Calculations on monoclinic Au3 C3 Mo2 Ti4 (#15) with r²SCAN yield a density of states at the Fermi level with spin-orbit coupling of 0.45 per eV per atom.
Calculations on Ta4V2C3As3 (C2/c) with r²SCAN yield a density of states at the Fermi level with spin-orbit coupling of 0.45 per eV per atom.
Calculations on monoclinic Na3 Pu2 Se6 V1 (#12) with r²SCAN yield a density of states at the Fermi level with spin-orbit coupling of 0.31 per eV per atom.
Calculations on Ba2AgAu6Ga (R-3m) with r²SCAN yield a density of states at the Fermi level with spin-orbit coupling of 0.41 per eV per atom.
Calculations on orthorhombic Au5 Mg1 Pd2 (#55) with r²SCAN yield a density of states at the Fermi level with spin-orbit coupling of 0.24 per eV per atom.
With r2SCAN+rVV10, we obtain for trigonal S2 Ta3 Te4 (#156) a density of states at the Fermi level with spin-orbit coupling of 0.77 per eV per atom.
With r²SCAN, we obtain for orthorhombic Ca3 Ge4 Pt4 (#71) a density of states at the Fermi level with spin-orbit coupling of 0.41 per eV per atom.
With r²SCAN, we obtain for tetragonal H1 P1 Pa1 Ru1 (#129) a density of states at the Fermi level with spin-orbit coupling of 0.56 per eV per atom.